Simulation summary

r²SCAN predicts that the (110) surface of Ca4Mg [I4/m] (20.3 Å film) has an average nearest-neighbor distance of 3.453 Å, a distance between the top and bottom atomic planes of the slab of 18.72 Å and a closest atom–atom distance of 3.421 Å. r2SCAN+rVV10 gives FeIr3Rh12 [P4/mmm] a density of electronic states g(E) within roughly 0.4 eV on either side of the Fermi level of 1.121 states/eV per atom, a spin polarization around the Fermi energy of 3.52 % and a highest spin moment of any atom of 3.394 μB.